Simulation summary

Crystal; Case; Functional; Remark; log10 of the uptake rate ratio of Ru(0001) to Si3N4 at 250 °C; log10 of the uptake rate ratio of Ru(0001) to Si3N4 at 350 °C
bare Ru(0001) versus amorphous Si3N4 with 4.3 NH2 and 4.3 NH per nm²; "initial uptake of bis(ethylcyclopentadienyl)ruthenium after the inhibitor benzotriazole (100 Pa; a layer with a one-molecule gap in each cell wherever it stays), precursor at 10 Pa"; transition-state theory on optB88-vdW//r²SCAN+rVV10 (no better than guessing on published processes); "r2SCAN+rVV10 missed its lab check on sticking probabilities; first steps on ideal surfaces, not a film's selectivity; one patch of a glass that a learned potential made; the slab has a lower form; this approach missed its lab check on selectivity; uptake on Ru(0001) may be too high"; 19.4; 17.2